| compound | case | method | remark | impurity segregation energy from the most stable site in the ruthenium bulk (negative if the impurity is bound) [eV] |
|---|---|---|---|---|
| O on an interstitial site of the asymmetric 53° grain boundary (12,-10,-2,3)/(-4,-6,10,13) of hcp Ru | MLFF-screened site, rank 83 out of 161 counting from the most stable, areal solute concentration 0.77 atoms/nm² | DFT (r2SCAN) | not checked against measurements | -0.94 |